crystal  symmetry  system  functional  remark  adsorption energy ΔE_ads of H2 dissociated into neighboring fragments, calculated with r2SCAN [eV]
Ag2CdGeTe4  I-4  (110) surface  r2SCAN  on (110), next to Ag, Cd and Te  0.39
(10-10)-oriented Sn3Zr5N surface  P63/mcm, no. 193  -  r2SCAN  on (10−10), next to Zr  -1.23
MgAl2SiN4  Pmn21  (010) surface  r2SCAN  on (010), next to Mg and N  -0.90
(100)-oriented Y5Ge4 surface  Cmce, no. 64  -  r2SCAN  on (100), next to Ge and Y  -1.14
(010)-oriented W2TeS3 surface  Imm2, no. 44  -  r2SCAN  on (010), next to W  -2.19
(11-20)-oriented IrO3 surface  R-3c, no. 167  -  r2SCAN  on (11−20), next to Ir and O  -1.27
(102)-oriented chalcopyrite ZnSiAs2 surface  -  -  r2SCAN  on (102), next to As and Si  -1.18
(111)-oriented In5Y3 surface  Cmcm, no. 63  -  r2SCAN  on (111), next to In and Y  -0.62
(112)-oriented Mn2LaPN surface  Cmcm, no. 63  -  r2SCAN  on (112), next to La and Mn  -0.73
Zr4FeCo  I422  (110) surface  r2SCAN  on (110), next to Co, Fe and Zr  -1.41
(100)-oriented ZrSc3N3 surface  I-43m, no. 217  -  r2SCAN  on (100), next to Sc and Zr  -1.46
(100)-oriented orthorhombic VCeO3 surface  -  -  r2SCAN  on (100), next to Ce, O and V  -0.46
(110)-oriented CoFeMn2 surface  F-43m, no. 216  -  r2SCAN  on (110), nearest to Co  -1.11
(110)-oriented NiU2C2 surface  I4/mmm, no. 139  -  r2SCAN  on (110), next to Ni and U  -0.97
(001)-oriented ZnCu3Ti surface  Cmcm, no. 63  -  r2SCAN  on (001), next to Cu and Ti  -1.12
(110)-oriented La3PI3 surface  I4132, no. 214  -  r2SCAN  on the LaI side of (110), next to La  -2.36
(100)-oriented Zn2La4O surface  Fd-3m, no. 227  -  r2SCAN  on the La side of (100), next to La  -2.04
(110)-oriented Be12W surface  I4/mmm, no. 139  -  r2SCAN  on (110), next to Be  -1.78
(10-1)-oriented PbK2Te2 surface  P21/c, no. 14  -  r2SCAN  on (10−1), next to Pb and Te  1.08
(010)-oriented W2Nb2Ta surface  Cmcm, no. 63  -  r2SCAN  on the Nb side of (010), next to Nb  -1.95
La4Sb2Te  I-42d  (001) surface  r2SCAN  on the second side of (001), next to La  -1.25
(102)-oriented stannite SnHgCu2Se4 surface  I-42m, no. 121  -  r2SCAN  on (102), next to Se and Sn  0.08
(001)-oriented YB2C2 surface  P4/mbm, no. 127  -  r2SCAN  on (001), next to Y  -2.95
(001)-oriented triclinic Al11Mn4 surface  -  -  r2SCAN  on (001), next to Al and Mn  -0.52